Calculations on As substituting for Sb in Ba6PtSb2 (P31m) (1 in 6) with r2SCAN yield a lattice constant a of 9.080 Å, a lattice constant c of 4.960 Å, a mean distance from the doped site to its 9 nearest neighbours of 3.553 Å and a change in volume per atom of -1.454 %.
Calculations on S4Te2VZr2 (Cm, no. 8) with r2SCAN+D3(BJ) yield a lattice constant a of 14.16 Å, a lattice constant b of 3.600 Å and a lattice constant c of 9.580 Å.
With r2SCAN, we obtain for a Li atom occupying a Hg lattice site in Ag2HgSe2SiTe2 (C2, no. 5) (1 in 4) a lattice constant a of 13.55 Å, a lattice constant b of 6.076 Å, a lattice constant c of 6.067 Å, a mean distance from the doped site to its 4 nearest neighbours of 2.689 Å and a change in volume per atom of -0.863 %.
With r2SCAN, we obtain for a Pb atom occupying an Ag lattice site in AgCl3Na2 (C2/m, no. 12) (1 in 5) a lattice constant a of 6.916 Å, a lattice constant b of 12.00 Å, a lattice constant c of 3.967 Å, a mean distance from the doped site to its 6 nearest neighbours of 3.059 Å and a change in volume per atom of 4.337 %.
With r2SCAN, we obtain for Al2GaP2Sb (I-4m2, no. 119) a lattice constant a of 4.026 Å, a lattice constant c of 17.15 Å, a density of 3.673 g/cm³, a mean distance to the nearest neighbour of 2.438 Å and a shortest distance between two atoms of 2.404 Å.
Calculations on a Gd atom occupying a Pb lattice site in rock-salt PbSe (Fm-3m, no. 225) (1 in 16) with PBEsol yield a lattice constant a of 6.094 Å, a mean distance from the doped site to its 6 nearest neighbours of 2.930 Å and a change in volume per atom of -0.445 %.
Calculations on La5Mg6Sr (Immm, no. 71) with r2SCAN yield a lattice constant a of 5.670 Å, a lattice constant b of 8.021 Å, a lattice constant c of 17.00 Å, a density of 3.986 g/cm³, a mean distance to the nearest neighbour of 3.433 Å and a shortest distance between two atoms of 3.408 Å.
With HSE06, we obtain for a S atom occupying an O lattice site in LiORb (Pnma, no. 62) (1 in 8) a lattice constant a of 6.699 Å, a lattice constant b of 3.588 Å, a lattice constant c of 9.149 Å, a mean distance from the doped site to its 3 nearest neighbours of 2.312 Å and a change in volume per atom of 7.596 %.
With r2SCAN, we obtain for Cu substituting for Sn in chalcopyrite CdSnAs2 (I-42d) (1 in 8) a lattice constant a of 6.098 Å, a lattice constant c of 11.90 Å, a mean distance from the doped site to its 4 nearest neighbours of 2.368 Å and a change in volume per atom of -2.592 %.
With r2SCAN, we obtain for Pd substituting for Al (site 1 of 2) in D022 VAl3 (I4/mmm) (1 in 27) a lattice constant a of 3.753 Å, a lattice constant c of 8.223 Å, a mean distance from the doped site to its 12 nearest neighbours of 2.736 Å and a change in volume per atom of 0.267 %.
With r2SCAN, we obtain for chalcopyrite CuGaS2 a lattice constant a of 5.321 Å and a lattice constant c of 10.51 Å. Measurements on it find a = 5.36, c = 10.49 Å (chalcopyrite, 298 K).
With r2SCAN, we obtain for AsBiZr2 (P6_3/mmc, no. 194) a lattice constant a of 3.967 Å and a lattice constant c of 13.58 Å.